formula	symmetry	functional	remark	result
In3GaPSb3	Pm	PET-MAD-S 1.6 (machine-learned potential)	-	arithmetic mean of the Voigt and Reuss shear moduli 24.57 GPa; VRH-averaged elastic modulus E 62.96 GPa; Hill-averaged Poisson ratio 0.281; estimated Vickers hardness (empirical correlation) 3.710 GPa; longitudinal wave velocity of the polycrystalline aggregate 3.848 km/s; S-wave velocity of the polycrystalline material 2.122 km/s
ScCr5	C2/m	DFT-LDA	doubtful: it includes the strain energy of another functional's geometry	E_form 0.2 eV/atom
AgAlSiS4	C2	HSE06 hybrid DFT	-	E_form -0.8 eV/atom
V3Mo5	Im-3m	GGA-PBEsol	-	Hill-averaged Poisson ratio 0.333; longitudinal wave velocity of the polycrystalline aggregate 6.467 km/s; S-wave velocity of the polycrystalline material 3.237 km/s; θD from the mean sound velocity 444.6 K